When Cs2K2O [Cmcm] (wavelength: 633, thickness: 10) is calculated with r²SCAN, from the optical spectrum, the conduction-electron plasma energy is 1.26 eV.

When tetragonal Na8LiSr(CN2)5(N3) [P4/mmm, No. 123] is calculated with DFT-r2SCAN, the ρ is 2.24 g/cm³ and the E_coh per atom is 4.57 eV per atom.

We ran DFT-r2SCAN on monoclinic TiV3Mo2Si2 [C2, No. 5] and found that its E_form is -0.49 eV per atom.

We ran DFT-r2SCAN on tetragonal Mo4ReSi3 [I4/mcm, No. 140] and found that its logarithmic moment ω_log of the Eliashberg spectral function at the r2SCAN level is 19.3 meV, its clean-limit London penetration depth (r2SCAN) is 76 nm, its ξ_clean (r²SCAN) is 32 nm, its superconducting gap variation over the Fermi surface (r2SCAN) is 32 % and its twice the first moment of the Eliashberg function α²F(ω) in r2SCAN is 401 meV².

When trigonal TiNb2Te6 [P-31m, No. 162] is calculated with r²SCAN+rVV10, the volume is 27.2 Å³/atom.

We ran DFT-r2SCAN on MnAlB4 [P6/mmm] and found that its net spin moment is 0.00 μB per atom.

When monoclinic SnNb2Te4 [P21/c, No. 14] is calculated with r²SCAN+rVV10, the E_form is -0.52 eV per atom.

We ran DFT-r2SCAN on monoclinic LiNi4O5 [C2/m, No. 12] and found that its net spin moment is 0.00 μB per atom.

We ran r²SCAN's bands fitted to HSE06's (with spin-orbit coupling) on Sn2TeSe [P21/m] (temperature: 900, bands: hse06, carriers: electrons, doping: 19) and found that its band-gap energy of the bands employed, from HSE06 with spin-orbit coupling (SOC) is 0.89 eV.

When orthorhombic Lu2ZrS5 [Pnma, No. 62] is calculated with r²SCAN+rVV10, the G is 51 GPa and the Young's modulus of elasticity is 129 GPa.

When AgCdInS3 [Cm] is calculated with r²SCAN+rVV10, the G is 14 GPa and the Young's modulus of elasticity is 38 GPa.

We ran DFT-r2SCAN on the (1 1 0) surface plane of β-CoGa and found that its γ_surf is 1.60 J m-2.